r²SCAN gives a Zn atom (bonded to 4 O; 3.15 Å from the defect) at interstitial H (charge -1; as H on metal; nearest metals In at 1.8 Å, Ga at 2.8 Å, In at 3.1 Å, In at 3.1 Å and Zn at 3.2 Å) in amorphous InGaZnO4 of low density (4.75 g/cm³) (remark: not checked against measurements; a learned potential made the glass; usually not the lowest form at this charge; without the cell's charged background, about 0.2 eV higher per unit of positive charge; with the core hole its sign may differ) an initial-state Zn 1s core-level binding energy shift relative to the Zn average in the defect-free film of -0.31 eV and a Zn 1s BE shift (initial state only, same atom, defective minus pristine) of -0.11 eV.